Calculated properties

Q: What does harmonic transition-state theory on optB88-vdW//rev-vdW-DF2 give for the bond scission of adsorbed CCHCHC(O)CCHCHC that gives CCHCHCCCHCHC* and O* on platinum (111) (remark: the same calculation in rev-vdW-DF2 missed its lab check on barriers)?
A: The log10(k_f/s⁻¹) at 200 °C is 0.3, the log10(k_f/s⁻¹) at 300 °C is 2.6, the log10(k_f/s⁻¹) at 400 °C is 4.2 and the log10 of the reverse reaction rate per site in s⁻¹ at unit coverages and 300 °C is 4.0.

Q: What does DFT-r2SCAN give for Pt on Nb's site in B-Nb2O5 [C2/c] (remark: a lower state may be missing; the spin is unsure)?
A: The number of singly occupied orbitals in the -2 charge state is 1, the number of singly occupied orbitals in the -3 charge state is 0.0 and the local magnetic moment on the Pt atom in charge state -2, within its PAW sphere is 0.41 μ_B.